SrLaAl3O7 (Cmm2, No. 35), chlorine interstitial | r²SCAN, against HSE06's band edges | donor ionization energy: 4.42 eV | trap depth of the deepest defect level, relative to the nearest band edge: 1.68 eV | defect acceptor level above the valence band edge: 1.68 eV
Ti2W (P-3m1) | r2SCAN | V/N: 16 A^3/atom
ordered GaSb0.875P0.125 (F-43m, No. 216) | HSE06 | total magnetic moment per atom: 0.0 μB per atom
Ti4NbNi4P4(231) surface (I4/m, No. 87) | r2SCAN | meta-GGA (r2SCAN) adsorption energy for *O: -2.87 eV | meta-GGA (r2SCAN) adsorption energy for *C: 1.11 eV | E_ads(C) − E_ads(O) (r2SCAN): 3.99 eV
HfNi4Au (F-43m), (100) surface, no spin | r2SCAN | electron work function: 4.9 eV
Sc10Bi3Te3 (P-62m, No. 189) | r²SCAN+rVV10 | mass density: 6.51 g cm⁻³ | decomposition energy (negative if stable): 67 meV per atom | E_coh: 4.42 eV atom⁻¹ | DOS at EF: 0.49 per eV per atom
InS (Pnnm, No. 58), indium-site calcium | r²SCAN, against HSE06's band edges | donor ionization energy: 1.45 eV | defect acceptor level above the valence band edge: 1.10 eV | trap depth of the deepest defect level, relative to the nearest band edge: 1.10 eV | defect luminescence band maximum: 0.56 eV | classical barrier for nonradiative carrier capture: 0.14 eV
MgPt5P (P4/mmm, No. 123) | r2SCAN | total magnetic moment per atom: 0.0 μB per atom
AgCuZnSiTe4 (I-4, No. 82), neutral zinc-site vacancy, under zinc-rich conditions | r²SCAN+rVV10 | formation energy: 1.3 eV
MgV2O5 (Pmmn, No. 59) | r²SCAN+U | largest site-resolved magnetic moment: 0.72 μ_B | Js: 0.00 T | energy advantage of parallel spin alignment over the best alternative arrangement: -7.1 meV per magnetic atom
CeAgCd (P6_3/mmc, No. 194) | r2SCAN (remark: the magnetic order is undecided) | largest site-resolved magnetic moment: 1.13 μ_B | energy advantage of parallel spin alignment over the best alternative arrangement: -3 meV per magnetic atom
Fe3Co4Ge2 (P-3m1, No. 164) | r2SCAN | largest site-resolved magnetic moment: 3.09 μ_B | Js: 1.58 T | absolute spin polarisation at the Fermi level: 45 % | energy advantage of parallel spin alignment over the best alternative arrangement: 69 meV per magnetic atom
Pr15ScI16O80 (C2, No. 5) | HSE06 (remark: 4f levels left out) | theoretical band-gap energy: 3.1 eV
Sr6Ga5N (R-3c, No. 167) | r2SCAN | total magnetic moment per atom: 0.0 μB per atom
Ba3In4Bi4 (Immm, No. 71) | r²SCAN+rVV10 | mass density: 7.35 g cm⁻³ | decomposition energy (negative if stable): 37 meV per atom | E_coh: 3.15 eV atom⁻¹ | DOS at EF: 0.25 per eV per atom
Sc7Sb2Te2 (Imm2) | r²SCAN+rVV10 | E_form: -0.9 eV atom⁻¹
Ti2Ge3 (Immm, No. 71) | r2SCAN | average energy of a set of vacancies: 0.92 eV
W2Mn3Si(11-22) surface (P6_3/mmc, No. 194) | r2SCAN | surface formation energy: 2.6 J/m^2
FeZn (P4/mmm), (101) surface | RPBE | oxygen adsorption energy calculated with the RPBE functional: -0.326 eV
Al54PN53 (R3, No. 146) | HSE06 | theoretical band-gap energy: 4.8 eV
V(211) surface (Pm-3n, No. 223) | r2SCAN | surface formation energy: 2.7 J/m^2 [measured: V (bcc, Im-3m): mean surface energy 2.5 J/m²]
BiGaTeO6(10-10) surface (P-31c, No. 163) | r2SCAN | r2SCAN energy change on adsorption of H2 without dissociation: -0.09 eV
CaNiPd3O8 (R-3m, No. 166) | r²SCAN+U | E_form: -1.2 eV atom⁻¹
Cu2CdSnSeS3(010) surface (Cm, No. 8) | DD-RSH-CAM, as a correction to r²SCAN+rVV10 (remark: a learned potential puts a cut that couldn't be used 0.26 J/m² lower) | IP (DD-RSH-CAM): 6.53 eV | depth of the DD-RSH-CAM conduction band minimum below the vacuum level: 4.93 eV